When Ti3Sn (Pm-3m) is calculated with WC (remark: doubtful), the Fermi-surface average of v_F is 1.998 10⁵ m/s. When platinum monobismuthide (P6_3/mmc, no. 194) (in the PtSb lattice) is calculated with HISS+SOC (remark: doubtful), the Fermi-surface average of v_F is 9.771 10⁵ m/s. We ran r2SCAN+D3(BJ) on 3R-niobium disulphide (+3% uniaxial strain parallel to [11-20]) and found that its Fermi-surface average of v_F is 2.197 10⁵ m/s, its elastic strain energy is 7.896 meV per atom and its σ (uniaxial, tension positive) is 4.274 GPa. We ran GGA-PBEsol on MoNb2Ni (P4/mmm, no. 123) (remark: doubtful) and found that its Fermi-surface average of v_F is 3.207 10⁵ m/s. We ran HSE on AuInSTe (R3m, no. 160) (remark: doubtful) and found that its Fermi-surface average of v_F is 4.248 10⁵ m/s. When PdCd (Pm-3m) is calculated with GGA-PBEsol (remark: doubtful), the Fermi-surface average of v_F is 7.980 10⁵ m/s. When CuHfSc2 (P4/mmm, no. 123) is calculated with HSE (remark: doubtful), the Fermi-surface average of v_F is 3.616 10⁵ m/s. When silver indium diselenide (P3m1, no. 156) is calculated with r²SCAN, the Fermi-surface average of v_F is 2.776 10⁵ m/s.